First-principles data

a-Ge₀.₁₉Te₀.₇₄S₀.₀₇ | r2SCAN+rVV10 (remark: a learned potential made the glass; this method failed its lab check; its conductivities tend to be low) | κAF at 300 K 0.122 W/(m·K) | thermal diffusivity (300 K) 0.107 mm²/s